Q: What does PBE0 give for BSb [F-43m]?
A: The theoretical smallest direct gap is 4.359 eV.

Task: estimate the HSE06@PBE result for MgZnW2O8 [P2].
Answer: theoretical smallest direct gap 5.023 eV

Q: What does r2SCAN+D3(BJ) give for HfSnSSe3 [P3m1] (+1% (0001) biaxial strain)?
A: The theoretical smallest direct gap is 1.612 eV.

Q: What does GW (G0W0 from PBE) give for lanthanum yttrium oxide [P3m1]?
A: The theoretical smallest direct gap is 6.038 eV.